| compound | symmetry | case | functional | remark | result | measured |
|---|---|---|---|---|---|---|
| ordered MgS0.5Se0.5 | P3m1 | (11-20) face, 4.1 Å thick | DFT (PBE) | - | mean nearest-neighbour distance 2.452 Å; slab thickness between the outermost nuclei 2.596 Å; min. internuclear distance 2.340 Å | - |
| Al2 Cd1 S4 | C2 | - | r2SCAN meta-GGA | - | conduction-band effective mass 0.29 m_0 | - |
| Mn1 Zn1 | Pm-3m | - | DFT (PBE) | - | N(E) within ~0.2 eV of E_F 0.494 states/eV per atom; average band velocity magnitude at E_F 3.122 10⁵ m/s; spin polarization near E_F -52.75 %; highest spin magnetic moment among all atomic sites 2.790 μB | Mn0.50Zn0.50 (alloy, β1, CsCl type, Pm-3m): ordered moment = 3.4 μB (for Mn, canted, total Mn moment, neutron diffraction) |
| diamond cubic Si | - | (111) face, 9.4 Å thick hydrogen-passivated film | r2SCAN meta-GGA | - | distance between the slab's top and bottom atomic planes, not counting H 7.020 Å; smallest separation between two non-hydrogen atoms 2.351 Å | - |
| Co1 Mn1 O6 Sn2 | R3 | - | PET-OMat-S (machine-learned potential) | not the ground state | arithmetic mean of the Voigt and Reuss shear moduli 71.32 GPa; VRH Young's modulus 185.9 GPa; maximum phonon frequency at Γ (simulation cell) 627.3 cm^-1; excess enthalpy over a mechanical mixture of R3c MnSnO3 and R3c CoSnO3 2.763 meV/atom; Poisson's ratio ν_H in the Hill approximation 0.303; isotropic aggregate V_P 6.387 km s⁻¹ | - |
| Al1 Sn7 Te8 | I4/mmm | long dopant–dopant distance | DFT (PBE) | - | highest spin magnetic moment among all atomic sites 0.000 μB | - |
| Ba1 Ge1 Mg1 | - | (100) film, approx. thickness 12 Å, Ag instead of the outermost Mg | DFT (PBE) | - | N(E) within ~0.2 eV of E_F 0.596 states/eV per atom | - |
| C3 Si5 | Pm | - | DFT (PBEsol) | - | N(E) within ~0.4 eV of E_F 0.146 states/eV per atom | - |
| Al3InGa2Te4S4 | Pm | - | DFT (PBE) | - | N(E) within ~0.4 eV of E_F 0.169 states/eV per atom | - |
| S3 Se1 Te2 Zn6 | Pmm2 | Li_{i}× defect, supercell of 24 atoms | revPBE+D3(BJ) | - | theoretical maximum gap around the Fermi energy 1.139 eV; theoretical energy gap between occupied and unoccupied states 0.000 eV | - |
| C1 Ge1 Si2 | P3m1 | S_{C} defect, on 1 of 9 sublattice sites | PET-OMAD-S (machine-learned potential) | - | substitution energy -0.6 eV | - |
| Cd1 O1 | Fm-3m | (001) face, 4.7 Å thick | optB86b-vdW | - | N(E) within ~0.2 eV of E_F 0.123 states/eV per atom | - |
| Bi2 Ca1 Mg2 | P-3m1 | (0001) face, 22.8 Å thick | PBEsol+D3(BJ) | - | E_vac − E_CBM 3.1 eV | - |
| Cd1 Se1 Te1 Zn1 | P3m1 | V_{Te}× defect, supercell of 36 atoms | PBE0 | - | theoretical maximum gap around the Fermi energy 2.793 eV; theoretical energy gap between occupied and unoccupied states 2.793 eV | - |
| rock-salt BaTe | Fm-3m | (110) face, 19.7 Å thick | RPBE+D3 | - | IP 3.9 eV | BaTe (cubic, Fm-3m): ionisation energy = 4.8 eV (298 K, photoelectric threshold) |
| NaBaSrO6Cl | F-43m | - | HSE06@PBE | - | theoretical bandgap 3.0 eV | - |